(101)-oriented alpha-cristobalite SiO$_2$ with 4.9 Q3 Si-OH surface sites per nm², band of the antisymmetric Mo-Cl stretch of Cl bonded to Mo (mixed with the skeletal bend at Mo bonded to two Cl, N and two O; one mode per cell) at the reacting site after the step O-MoOCl3* + NH3 → O-MoOCl2(NH2)* + HCl (earlier: MoOCl4 binds at O-H and loses Cl as HCl), cell area 1.6 nm² by r²SCAN+rVV10 (remark: such values missed their lab check in r2SCAN+rVV10; the product may have lower forms; less sure, as it couples to atoms that were held) → harmonic wavenumber 309 cm⁻¹, harmonic wavenumber after deuteration (H → D) 297 cm⁻¹